[HISS] Si vacancy near the HfSiO₄/Si(001) interface, interface 1 (HfSiO₄ on the upper Si(001) face), 3.1 Å into the Si (remark: one site in one model; one charge is only metastable; includes a wider rearrangement of the stack; the defect moves or rebonds away from this site; the same calculation in HSE06 missed its lab check): transition level above valence band of Si (0/-1) = 1.70 eV